HSE06 gives Hf2MoN [Immm] a min. optical phonon freq. at Γ (imag. as negative) of 98.85 cm^-1. optPBE-vdW gives ceria (CeO₂) a min. optical phonon freq. at Γ (imag. as negative) of 260.8 cm^-1. PBEsol gives Ti₆PdPt intermetallic [Pm3̄, No. 200] a K0 of 161 GPa. AM05 gives potassium beryllium antimonide (KBeSb) [P6̄m2, No. 187] an effective mass of electrons of 0.43 m_0. r2SCAN gives sodium rhodium telluride (NaRhTe₂) [P3̄m1, No. 164] a hole effective mass (harmonic mean over directions) of 0.597 m_0. PBEsol gives VO₂F [Imma, No. 74] an average volume per atom of 12 Å³ per atom. HSE06 gives barium palladium oxide (Ba₂PdO₄) [Cmmm, No. 65] a calculated minimum direct band gap of 1.869 eV. r2SCAN gives RbZnSbCl6 [P312] (remark: without LO-TO splitting) a maximum zone-center phonon frequency (no LO-TO splitting) of 258 cm^-1. MACE-MPA-0 (machine-learned potential) predicts that SiCN₂ [Pmn2₁, No. 31] has an average volume per atom of 9 Å³ per atom. r2SCAN+rVV10+SOC predicts that CaTlInBr₂Cl₂ [Cm, No. 8] has an E_f of -1.7 eV per atom. HSE06+D3(BJ) gives GaClBr₂ [P1, No. 1] an average volume per atom of 26 Å³ per atom. r2SCAN predicts that AgAl2AsSe2 [I-4m2] has a min. optical phonon freq. at Γ (imag. as negative) of 41.19 cm^-1. PBEsol gives cadmium mercury telluride (Cd₃HgTe₄) [P3m1, No. 156] an average volume per atom of 34 Å³ per atom. PBEsol gives C15 ZrNi₂ a K0 of 183 GPa. MACE-MPA-0 (machine-learned potential) predicts that Sc₂Cu₂Zn intermetallic [Immm, No. 71] has a min. optical phonon freq. at Γ (imag. as negative) of 88.77 cm^-1. AK13 predicts that calcium zinc oxide (Ca₂ZnO₃) [P2₁/m, No. 11] (remark: doubtful) has a hole effective mass (harmonic mean over directions) of 1.221 m_0.